Computed values

formula & space group & case & method & remark & result \\
\hline
clinopyroxene CoSrGe2O6 & - & - & r²SCAN & - & maximum atom-resolved spin moment 2.662 μ_B \\
Mn2TaS6 & C2/m & sheet, 1 layer thick & r²SCAN & doubtful: the k-mesh, or the interpolation on it, may be too coarse & net magnetization 0.58 μ_B/atom \\
Ge7Si5C2 & R3m & P substituting for Ge (site 7 of 7), 4.76% P & GGA-PBEsol & - & D(E) averaged from about 0.4 eV below to about 0.4 eV above E_F 0.147 states/eV per atom \\
Zn3Pt4ScSr2 & C222 & copper on the zinc site (5-fold site), substitution level 1/9 & GGA-PBEsol & doubtful: it relaxed to a cell whose proportions differ from the given one's by over 8% & ΔE_sub 0.71 eV \\
SnPtHf6 & Pm-3 & neutral vacant platinum site, cell size N_atoms = 32 & r²SCAN & - & D(E) averaged from about 0.4 eV below to about 0.4 eV above E_F 0.904 states/eV per atom \\
AuGa2 & Fm-3m & (111) surface, 14.0 Å film & r²SCAN+rVV10 & doubtful & E_vac − E_F 4.40 eV \\
TiNb3C2Ge2 & P3m1 & (11-20)-oriented surface, 4.7 Å thick layer & SevenNet-l3i5 (machine-learned potential) & - & E_surf 2.07 J m⁻² \\
Pb4Mg3S3Se4 & R3m & - & MACE-MPA-0 (machine-learned potential) & - & bulk modulus K 53 GPa \\
Rh3HfGe2 & P63/mmc & - & GGA-PBEsol & - & atomic volume 14.9 Å³/atom \\
MnP-type nickel germanide & - & (001)-oriented surface, 5.7 Å thick layer & DFT-LDA & doubtful: it includes the strain energy of another functional's geometry & E_surf 1.70 J m⁻² \\
InPdHf & P31m & tin on the indium site, substitution level 1/9 & r²SCAN & - & a-axis lattice constant 7.565 Å; c-axis lattice parameter 3.451 Å; ⟨d⟩ from the doped site to its 4 NNs 2.729 Å; ΔV/V (per-atom volumes) -0.220 % \\
Be2BaN2 & I4/mcm & (101)-oriented surface, 9.3 Å thick layer & GGA-PBEsol & - & E_surf 1.05 J m⁻² \\
PtNb & Pmma & (100)-oriented surface, 11.5 Å thick layer & r²SCAN+SOC & - & E_vac − E_F 4.72 eV \\
Ta3Nb3In2 & I4mm & - & DFT-LDA & - & D(E) averaged from about 0.4 eV below to about 0.4 eV above E_F 0.653 states/eV per atom \\
HfSr2Te4 & Pbam & (010)-oriented surface, 19.7 Å thick layer & HSE & - & calculated band gap E_g 1.31 eV \\
ordered PbS0.25Se0.5Te0.25 & R3m & (11-20)-oriented surface, 10.8 Å thick layer & r²SCAN & - & CBM depth below vacuum 3.80 eV \\